{"compound": "In2Ga2AlN5", "space_group": "I-4m2", "system": "neutral gallium-on-indium antisite defect, 50-atom host supercell", "method": "HSE06", "theoretical widest band gap in the vicinity of the Fermi level [eV]": 2.015, "theoretical highest occupied to lowest unoccupied eigenvalue gap [eV]": 2.015}
{"compound": "MgSb2F8", "system": "neutral missing fluorine atom (site 1 of 3) in a sheet, 33-atom host supercell", "method": "r²SCAN", "total spin moment per cell [μ_B]": 1, "max. atomic spin moment ms [μ_B]": 0.166}
{"compound": "orthorhombic yttrium nickelate", "system": "(001) facet, 10.3 Å slab", "method": "r2SCAN+rVV10", "electronic DOS in a window of about ±0.2 eV centered on the Fermi energy [states/eV per atom]": 0.119, "near-EF spin polarization [%]": 98.88, "max. atomic spin moment ms [μ_B]": 0.996}
{"compound": "Y3Co2Sn3", "space_group": "C2/m", "method": "AM05", "remark": "doubtful: it includes the strain energy of another functional's geometry", "formation energy from the elements [eV/atom]": -0.52}
{"compound": "potassium monophosphide", "space_group": "P212121", "system": "(100) facet, 6.0 Å slab", "method": "HISS", "theoretical bandgap [eV]": 1.52}
{"compound": "IrBiP", "space_group": "P21/c", "system": "(110) facet, 8.6 Å slab", "method": "r²SCAN", "average nearest-neighbor distance [Å]": 2.407, "extent of the slab's atomic coordinates along the surface normal [Å]": 8.549, "shortest interatomic contact [Å]": 2.204}
{"compound": "K2SCl6", "space_group": "C2/m", "system": "(001) surface, 11.1 Å film", "method": "r2SCAN+D3(BJ)", "remark": "doubtful: it includes the strain energy of another functional's geometry", "γ_surf [J m-2]": 0.17}
{"compound": "MgCdZn3Te5", "space_group": "Imm2", "system": "Br substituting for Te (site 4 of 5), 20% Br", "method": "HSE06", "theoretical widest band gap in the vicinity of the Fermi level [eV]": 1.500, "theoretical highest occupied to lowest unoccupied eigenvalue gap [eV]": 0.000}